DFT results

| Compound | System | Theory | Remark | Solution energy (taking up monoclinic ZrO2 and giving off rutile TiO2) [eV per Zr] |
|---|---|---|---|---|
| substrate-free ultrathin film of anatase-type TiO$_{2}$ (parent space group I41/amd, (101) orientation, 6 cation layers) | 1 Zr_Ti in a bare 2×1 cell of 39 Å², dopants in the innermost layers | one-shot HSE06 on r²SCAN+rVV10 orbitals and geometries | not checked against measurements | 0.545 |